formula; symmetry; theory; result
Nb₂BAs; P6₃/mmc; HSE06 hybrid DFT; "elastic stiffness constant C33 389.7 GPa; elastic stiffness constant C44 205.2 GPa; VRH Poisson's ratio 0.233; longitudinal wave speed cL in a polycrystal 7.142 km s⁻¹; transverse wave speed cT in a polycrystalline solid 4.215 km s⁻¹; Debye temperature from elastic constants 568.5 K"
Ca2LaS3; P-3m1; DFT (PBEsol); "elastic stiffness constant C33 110.5 GPa; elastic stiffness constant C44 56.51 GPa; VRH Poisson's ratio 0.246; longitudinal wave speed cL in a polycrystal 5.744 km s⁻¹; transverse wave speed cT in a polycrystalline solid 3.334 km s⁻¹; Debye temperature from elastic constants 387.2 K"
TiMoN₂; P6̄; DFT (PBEsol); "elastic stiffness constant C33 655.0 GPa; elastic stiffness constant C44 165.4 GPa; VRH Poisson's ratio 0.264; longitudinal wave speed cL in a polycrystal 8.666 km s⁻¹; transverse wave speed cT in a polycrystalline solid 4.907 km s⁻¹; Debye temperature from elastic constants 748.0 K"
Ba₂Zn₂GeSn; P6̄m2; DFT (PBEsol); "elastic stiffness constant C33 59.90 GPa; elastic stiffness constant C44 27.43 GPa; intraband plasma frequency ωp (isotropic average) 2.116 eV; unscreened plasma energy in the basal plane 2.476 eV; product of resistivity and electron mean free path, averaged over directions 52.46 10⁻¹⁶ Ω m²; in-plane ρ0 × λ (⊥ c) 40.19 10⁻¹⁶ Ω m²"